Calculated properties

An In atom (with a share of the trapped electrons; neighbours O at 2.10, 2.20 and 2.29 Å; nearest metal In at 2.74 Å; 4.5 Å from the defect) at interstitial H (charge -1; as a hydroxyl; nearest metals Zn at 2.6 Å, In at 2.7 Å, In at 2.7 Å, Ga at 3.0 Å and Ga at 3.3 Å) in low-density non-crystalline InGaZnO4 (mass density 5.24 g/cm³) was studied in DFT (r2SCAN) (remark: such values missed their lab check, which had only other elements; a learned potential made the glass; metals trap two of the electrons, and in HSE06 such forms are almost never as stable as charge +1; includes a lasting rearrangement of the glass), where its quadrupole coupling C_Q of ¹¹⁵In equals -424 MHz and its field-gradient asymmetry η equals 0.24.